CuZn2IrO6 (space group P21/c, #14) by r²SCAN => E_form -1.05 eV atom⁻¹
Cr5Se8 (space group P-3m1, #164) by r²SCAN => E_form -0.78 eV atom⁻¹
K4ScNp3O12 (space group C2/m, #12) by r²SCAN+U => E_form -2.92 eV atom⁻¹
Cd3AsBrCl2 (space group Pm) by r²SCAN+rVV10 => E_form -0.82 eV atom⁻¹
EuIrTlH6 (space group F-43m, #216) by r²SCAN => E_form -0.39 eV atom⁻¹
MnF3 (space group P-1, #2) by r²SCAN+U => E_form -2.77 eV atom⁻¹ [measured: MnF3 (C2/c): formation enthalpy = -1071.1 kJ/mol (298 K)]
AgNi5Se8 (space group F-43m, #216) by r²SCAN => E_form -0.30 eV atom⁻¹
ScGe (space group Cmcm, #63) by r²SCAN => E_form -0.85 eV atom⁻¹
PrGdOs2P2O2 (space group P4mm, #99) by r²SCAN => E_form -2.00 eV atom⁻¹
RbK2Ag3P2 (space group R-3m) by r²SCAN+rVV10 => E_form -0.40 eV atom⁻¹
PbMn2F8 (space group I-42m, #121) by r²SCAN+U => E_form -2.74 eV atom⁻¹
Y4CuTe (space group Pnma, #62) by r²SCAN => E_form -0.58 eV atom⁻¹
CaPuTi2O6 (space group Pc, #7) by r²SCAN+U => E_form -3.43 eV atom⁻¹
Ba6Au3IBr2 (space group C2/m, #12) by r²SCAN+rVV10 => E_form -1.29 eV atom⁻¹
Tl2MoO4 (space group C2, #5) by r²SCAN => E_form -1.68 eV atom⁻¹
Pa2Ir6B (space group Fm-3m) by r²SCAN => E_form -0.85 eV atom⁻¹
SrRh2O4 (space group Pnma, #62) by r²SCAN => E_form -1.60 eV atom⁻¹
GdRu4Sn6 (space group I-42m, #121) by r²SCAN => E_form -0.33 eV atom⁻¹
C2H5CuINS (space group P31c, #159) by r²SCAN+rVV10 => E_form -0.21 eV atom⁻¹
YCrO4 (space group P21/c, #14) by r²SCAN+U => E_form -2.73 eV atom⁻¹
KHgRhF6 (space group Imma, #74) by r²SCAN => E_form -2.00 eV atom⁻¹
Sr2CdNpO6 (space group P21/c, #14) by r²SCAN+U => E_form -2.87 eV atom⁻¹
Na2PmPuTe4 (space group P2/m, #10) by r²SCAN+rVV10 => E_form -1.47 eV atom⁻¹
K2CuUCl8 (space group P2/m, #10) by r²SCAN+U => E_form -1.77 eV atom⁻¹